Computed values

Task: estimate the r2SCAN result for IrRh5Al8 in P2/m.
Answer: volume 14.6 A^3/atom